Computed values

r2SCAN+rVV10 predicts that H2 adsorbed on β-Si3N4(0001) with 6.0 OH and 6.0 NH per nm², carrying the product of O-H* + MoF6 → O-MoF5* + HF (1.50 nm² cell) (remark: the slab has a lower form) has a change in the cell's dipole moment on adsorption (positive if its positive end points outward) of 0.07 e Å, a zero-point correction to the adsorption energy of 0.05 eV and a harmonic entropy of adsorption (250 °C, 1 bar) of -70 J/(mol K).

r2SCAN+rVV10 gives Ge2H6 adsorbed on amorphous SiO2 with 4.1 OH per 100 Å² of surface (1.45 nm² cell) (remark: one patch of a glass that a learned potential made; the slab has a lower form) a change in the cell's dipole moment on adsorption (positive if its positive end points outward) of 0.00 e Å, a zero-point correction to the adsorption energy of 0.02 eV and a harmonic entropy of adsorption (250 °C, 1 bar) of -146 J/(mol K).